DFT results

Cs2SrBr2Cl2 (space group I4/mmm) / hybrid DFT (HSE06) / computed band-gap energy 5.75 eV
Mn2Zr3Se8 (space group C2/m) / hybrid DFT (HSE06) / computed band-gap energy 1.15 eV
CdF9Hg2K3 (space group P-3m1, no. 164) / DFT (r2SCAN) / computed band-gap energy 1.84 eV
C28H38Cl2Cu2N2P2PtS2 (space group P-1, no. 2) / r2SCAN+rVV10 / computed band-gap energy 2.54 eV